DFT results

| formula | space group | case | theory | remark | conduction-band effective mass [m_0] |
|---|---|---|---|---|---|
| Al1 In1 O6 Sc2 | Cm, No. 8 | - | DFT-LDA | - | 0.48 |
| Al3 As5 B1 Ga1 | Imm2, No. 44 | - | EV93 | - | 0.22 |
| H8 Hf3 Se4 Zr1 | R3m, No. 160 | - | r²SCAN | doubtful | 0.33 |
| Cs2BaSn2S4 | C2/m | - | r2SCAN+SOC | - | 0.44 |
| Li1 Pb1 Rh1 Zr1 | F-43m, No. 216 | - | DFT-LDA | - | 2.72 |
| In2 Mg1 S2 Te2 | C2, No. 5 | - | mBEEF | - | 0.25 |
| Se2 Zr1 | P6_3mc, No. 186 | 2D sheet, 2-layer-thick film | LDA (VWN) | - | 0.36 |
| Cd1 Pb1 S2 Se2 Sn2 | C2/m, No. 12 | - | LDA (VWN) | doubtful: the gap is so narrow that the bands may be inverted | 0.17 |